Calculations on V2RhIr (space group P4/mmm, #123) with r2SCAN yield a worst-axis ρ0λ of 8.52 ×10⁻¹⁶ Ω m².
With r²SCAN+U+rVV10, we obtain for CsMnInI4 (space group P21/m, #11) a total magnetic moment per atom of 0.0 μ_B/atom.
With r2SCAN, we obtain for Ba2Ag4GaSn3 (space group P-4m2, #115) a gallium 4p occupation number per atom of 2.3, an occupied Ga 4p band centre relative to EF of -2.31 eV, a tin 5s occupation number per atom of 1.6, an occupied Sn 5s band centre relative to EF of -7.22 eV, a tin 5p occupation number per atom of 3.3 and an occupied Sn 5p band centre relative to EF of -2.12 eV.
With r²SCAN+U, we obtain for SrCaCrF7 (space group Pnma, #62) a valence-band separation Ev1 − Ev2 within the VBM spin channel of 0.00 eV and an energy separation between the spin-up and spin-down valence-band maxima of 2.04 eV.
With r2SCAN, we obtain for Sr3SeO6 (space group P21/c, #14) an enthalpy of formation of -2.3 eV atom⁻¹.
Calculations on Ta5NbRu6 (space group Immm, #71) with r2SCAN yield a N(EF) including spin-orbit coupling of 0.64 per eV per atom and an atomisation energy per atom including spin-orbit effects of 7.13 eV atom⁻¹.
Calculations on hexagonal Laves phase WBe2 with r2SCAN yield a stiffness coefficient c11 of 479 GPa, a stiffness coefficient c12 of 96.6 GPa, a stiffness coefficient c13 of 107 GPa, a stiffness coefficient c33 of 470 GPa and a stiffness coefficient c44 of 182 GPa.
With r2SCAN, we obtain for ZrMn3Ni12 (space group P4/mmm) a Zr 4d partial density of states at the Fermi level per eV per Zr atom of 0.25, a Mn 3d partial density of states at the Fermi level per eV per Mn atom of 0.18 and a Ni 3d partial density of states at the Fermi level per eV per Ni atom of 0.41.
Calculations on 119Sn Mössbauer spectroscopy of Sr4SnTe5 (space group I4/mmm, #139) with r²SCAN+rVV10 yield a Sn isomer shift δ (vs. CaSnO3 or SnO2) of 3.70 mm/s, a Mössbauer quadrupole splitting of tin of -0.09 mm/s, a tin electric field gradient (Vzz) of 1.13 ×10²¹ V/m² and an asymmetry parameter of the electric field gradient at Sn of 0.00.
Calculations on MgZrS3 (space group P21/m, #11) with r2SCAN yield a DOS effective mass md* of the conduction band of 1.4 m_e, an effective conduction band density of states (300 K) of 4e+19 cm⁻³, a gap to the next-higher conduction band of 0.31 eV, a hole eff. mass of 0.87 m_e, a m*_DOS,h of 0.97 m_e and a NV (300 K) of 2.4e+19 cm⁻³.
Calculations on Y6Mg23Rh (space group Fm-3m, #225) with r2SCAN yield an imaginary part of the interband dielectric function at 3 eV of 8.3 and an imaginary part of the interband dielectric function at 5 eV of 2.7.
Calculations on Pd2Pt3Zn2 (space group C2/m, #12) with r2SCAN yield a mean atomic volume of 15 A^3/atom.
Calculations on MnSn5Cl12 (space group C2/m, #12) with r²SCAN+U+rVV10 yield a total magnetic moment per atom of 0.3 μ_B/atom.
With r2SCAN, we obtain for BaLaF5 (space group C2/c, #15) an avg. Bader vol. (Ba) of 23.8 Å^3, an avg. Bader vol. (La) of 17.4 Å^3 and an avg. Bader vol. (F) of 14.9 Å^3.
Calculations on NpCl3 (space group P63/m) with r²SCAN+U yield a chlorine electric field gradient (Vzz) of -4.76 ×10²¹ V/m², an asymmetry parameter of the electric field gradient at Cl of 0.53, an unsigned quadrupole coupling constant (QCC) of Cl of 9.39 MHz and a highest zero-field quadrupole resonance frequency of the Cl nuclei of 4.91 MHz.
Calculations on Sc4Pt3Au (space group R-3m, #166) with r2SCAN yield a shear elastic modulus of 44.8 GPa, a modulus of elasticity of 122 GPa, a Poisson's ratio ν of 0.36, a crystal density of 11 g cm⁻³, a bulk modulus −V(∂P/∂V) of 141 GPa and a universal anisotropic index of 0.03.
Calculations on Na2Cr3NbSe8 (space group P2/m, #10) with r2SCAN yield an enthalpy of formation of -1.0 eV atom⁻¹.
Calculations on Ni2SnSe3 (space group P-3m1) with r2SCAN yield a stiffness coefficient c11 of 116 GPa, a stiffness coefficient c12 of 39.2 GPa, a stiffness coefficient c13 of 42.1 GPa, a stiffness coefficient c33 of 80.4 GPa, a stiffness coefficient c44 of 36.7 GPa and a stiffness coefficient c14 of 12.1 GPa.
Calculations on NaLiMnCl4 (space group Imma) with r²SCAN+U shifted to the HSE06 gap yield a static refractive index n(0) of 1.67, a high-frequency dielectric constant ε∞ of 2.79, a real refractive index (589 nm) of 1.69, a birefringence in the long-wavelength limit of 0.018, a birefringence value (Δn) at λ = 589 nm of 0.019 and an Abbe number Vd of 45.
With r2SCAN, we obtain for FePd4Pt4 (space group I4/mmm, #139) a shear elastic modulus of 77.2 GPa, a modulus of elasticity of 207 GPa, a Poisson's ratio ν of 0.34, a crystal density of 15.7 g cm⁻³, a bulk modulus −V(∂P/∂V) of 219 GPa and a universal anisotropic index of 0.76.
With r2SCAN, we obtain for LaPdGa3 (space group Cmcm, #63) a lanthanum electric field gradient (Vzz) of -2.52 ×10²¹ V/m², an asymmetry parameter of the electric field gradient at La of 0.19, an unsigned quadrupole coupling constant (QCC) of La of 12.5 MHz, a highest zero-field quadrupole resonance frequency of the La nuclei of 2.68 MHz, a palladium electric field gradient (Vzz) of 5.22 ×10²¹ V/m² and an asymmetry parameter of the electric field gradient at Pd of 0.14.
Calculations on C24H48N2O2 (space group P-1, #2) with r²SCAN+rVV10 yield a bulk modulus B0 of 12 GPa.
Calculations on TiBrCl3 (space group Pmn21, #31) with r²SCAN+rVV10 yield a computed energy gap of 3.1 eV.
With r2SCAN, we obtain for Cu4Hf7S16 (space group R3m, #160) an avg. Bader vol. (Cu) of 13.8 Å^3, an avg. Bader vol. (Hf) of 12.2 Å^3 and an avg. Bader vol. (S) of 26.1 Å^3.
With r2SCAN, we obtain for Ca3Ag2Si4 (space group C2/m, #12) a worst-axis ρ0λ of 52.0 ×10⁻¹⁶ Ω m².
With r2SCAN, we obtain for YCu5 (space group F-43m) an imaginary part of the interband dielectric function at 0.5 eV of 154, an imaginary part of the interband dielectric function at 0.75 eV of 55, an imaginary part of the interband dielectric function at 1 eV of 19, an imaginary part of the interband dielectric function at 1.25 eV of 11, an imaginary part of the interband dielectric function at 1.5 eV of 11 and an imaginary part of the interband dielectric function at 2 eV of 21.
With r2SCAN, we obtain for La4In5 (space group P63/mcm, #193) an avg. Bader vol. (La) of 26.3 Å^3 and an avg. Bader vol. (In) of 34.1 Å^3.
Calculations on Sr2RhPt3Zn4 (space group P-4m2, #115) with r2SCAN yield a width of the hyperbolic region of 0.00 eV and an average interband ε₂ between 800 and 2500 nm of 34.
Calculations on Na2ZnSi2O6 (space group C2/c) with r²SCAN shifted to the HSE06 gap yield a static refractive index n(0) of 1.55, a high-frequency dielectric constant ε∞ of 2.39, a real refractive index (589 nm) of 1.56, a birefringence in the long-wavelength limit of 0.022, a birefringence value (Δn) at λ = 589 nm of 0.022 and an Abbe number Vd of 63.
Calculations on ordered BaTe0.5Se2.5 (space group Cm, #8) with r²SCAN+rVV10 yield a conduction-band effective mass of 0.29 m_e.
Calculations on Ag2As2O7 (space group C2/m, #12) with r2SCAN yield a silver electric field gradient (Vzz) of -10.1 ×10²¹ V/m², an asymmetry parameter of the electric field gradient at Ag of 0.23, an arsenic electric field gradient (Vzz) of 14.3 ×10²¹ V/m², an asymmetry parameter of the electric field gradient at As of 0.31, an unsigned quadrupole coupling constant (QCC) of As of 108 MHz and a highest zero-field quadrupole resonance frequency of the As nuclei of 54.7 MHz.
Calculations on NiCu4Zn (space group C2/m, #12) with r2SCAN yield an average Ni Bader charge of -0.13 e, an average Cu Bader charge of -0.03 e and an average Zn Bader charge of 0.26 e.